Compound & Symmetry & Theory & Result \\
\hline
Ga$_7$IrBa$_2$ & P-4m2 & DFT (r2SCAN) & absorption of a small sphere in water (400 to 700 nm) 16 μm²/μm³; absorption of a small sphere in water (700 to 1350 nm) 4.7 μm²/μm³ \\
In$_2$ScKCl$_6$ & R-3 & r2SCAN+rVV10 & shear modulus 7.1 GPa; Young's modulus 18.5 GPa; Poisson ratio 0.31; density 3.00 g/cm³; hydrostatic bulk modulus 15.7 GPa; universal anisotropy index 0.65 \\
IrNiSrGe$_2$ & I-4m2 & DFT (r2SCAN) & electrons per atom (filled shells, Ni 3d) 8.9; band centre from the Fermi level (filled shells, Ni 3d) -2.29 eV; electrons per atom (filled shells, Ir 5d) 8.2; band centre from the Fermi level (filled shells, Ir 5d) -3.30 eV; electrons per atom (filled shells, Ge 4s) 1.5; band centre from the Fermi level (filled shells, Ge 4s) -9.27 eV \\
Sr4CaYCu4Co2O14 & C2/m & r2SCAN+U & volume 13 Å³/atom \\
Ga$_4$La$_3$Si$_6$ & P-3m1 & DFT (r2SCAN) & states at the Fermi level per eV per atom of its element (La 5d) 0.49; states at the Fermi level per eV per atom of its element (La 4f) 0.12; states at the Fermi level per eV per atom of its element (Ga 4s) 0.23; states at the Fermi level per eV per atom of its element (Ga 4p) 0.24; states at the Fermi level per eV per atom of its element (Si 3p) 0.22 \\
YLa$_2$B$_{10}$O$_{19}$ & C2 & hybrid DFT (HSE06) & theoretical least direct gap 0.37 eV \\
NiCoFeTi & Pmmm & DFT (r2SCAN) & wavelength (dip in reflectance) 420 nm; reflectance (dip in reflectance) 58 % \\
Zr$_4$GeC$_2$ & Cmcm & DFT (r2SCAN) & interband ε2 (3 eV) 15; interband ε2 (5 eV) 8.6 \\
BaRu2Ge2 & I4/mmm & DFT (r2SCAN) & interband ε2 (3 eV) 9.9; interband ε2 (5 eV) 5.9 \\
NiHf$_2$P$_2$ & P6$_3$/mmc & DFT (r2SCAN) & field gradient Vzz (Hf) -1.88 ×10²¹ V/m²; field gradient's asymmetry (Hf) 0.00; quadrupole coupling size (Hf) 153 MHz; highest NQR line (Hf) 32.8 MHz; field gradient Vzz (Ni) 0.04 ×10²¹ V/m² \\
RbMnCl3·2H2O & P-1 & r2SCAN+U & nearest neighbours (O–H) 0.97 Å; nearest neighbours (H–Cl) 2.17 Å; nearest neighbours (Mn–O) 2.18 Å; nearest neighbours (Rb–Cl) 3.28 Å \\
Mo$_2$VCrO$_6$ & R3 & r2SCAN+U & electrons per atom (filled shells, Cr 3d) 4.1; band centre from the valence band top (filled shells, Cr 3d) -3.04 eV; electrons per atom (filled shells, V 3d) 3.1; band centre from the valence band top (filled shells, V 3d) -2.22 eV; electrons per atom (filled shells, Mo 4d) 4.1; band centre from the valence band top (filled shells, Mo 4d) -3.02 eV \\